First-principles data

Formula & Space group & Case & Theory & Cell spin magnetic moment [μB] & Maximum local spin moment [μB] \\
\hline
ScY$_{3}$O$_{6}$ & Cmc2$_{1}$, #36 & neutral point defect $\mathrm{F_{i}}$, 40-site supercell & r2SCAN+rVV10 & 1 & 0.162 \\
Al$_{5}$GaAs$_{3}$Sb$_{3}$ & Pm, #6 & point defect $\mathrm{Ti_{Al}}$ (site 2 of 5), site fraction 1/20 & v2-sregTM & 0.998 & 0.830 \\